Within LDA, Zn substituting for Al (next to 3 Ni) in CoNiAl6 (P-6m2) (16.7% Zn) is found to have a density of electronic states g(E) within roughly 0.4 eV on either side of the Fermi level of 0.214 states/eV per atom.

Neutral H in an interstitial position (H_i) in Ca3Ag2Zn (Cmmm) (24-atom cell, from the pure elements) was studied in PET-OMAD-S (machine-learned potential), where its formation energy E_f equals -0.4 eV.

Within r²SCAN, a neutral P-on-Al antisite (site 2 of 3) in In3Al3PSb5 (P3m1) (36-atom cell) is found to have an average outward displacement of the defect's nearest neighbors of 0.035 Å and a greatest distance moved by any host atom of 0.048 Å.

YGe2NbO6(010) (Amm2) (12.4 Å film) was studied in HSE06, where its mean nearest-neighbor separation equals 1.894 Å, its slab thickness d between the centres of the outermost atoms equals 12.04 Å and its closest atom–atom distance equals 1.715 Å.

ScTl5S4 (C2/m) was studied in rVV10 (remark: doubtful: the gap is so narrow that the bands may be inverted), where its me* equals 0.36 m_e.

Within r²SCAN, Mn2Fe2PdNi5 (Pmmm) is found to have a mean atomic volume of 12 Å3/atom.

Within WC, Re substituting for Fe in rhombohedral BiFeO3 (R3c) (1 in 8) (remark: doubtful: it includes the strain energy of another functional's geometry) is found to have a substitution energy of 0.9 eV.

A Sb substitutional on Si (Sb_Si) (site 4 of 5) in MoSi5C6 (P3m1) (1 in 20) was studied in r²SCAN, where its density of electronic states g(E) within roughly 0.4 eV on either side of the Fermi level equals 0.206 states/eV per atom.

Within r²SCAN, a neutral Ag vacancy (site 5 of 5) in Au3Ag12In (P4/mmm) (32-atom cell) is found to have a density of electronic states g(E) within roughly 0.4 eV on either side of the Fermi level of 0.269 states/eV per atom.

Within HSE06, neutral B in an interstitial position (B_i) in BaAgZn2 (R-3m) (32-atom cell, from the pure elements) (remark: doubtful: it includes the strain energy of another functional's geometry) is found to have a formation energy E_f of 1.9 eV.

Nb5Co (P4/mmm) was studied in GGA-PBEsol, where its mean atomic volume equals 16 Å3/atom.

Within PET-OMAD-S (machine-learned potential), an As substitutional on Te (As_Te) in Ag2CdSiSe2Te2 (Fmm2) (1 in 8) is found to have a substitution energy of 0.6 eV.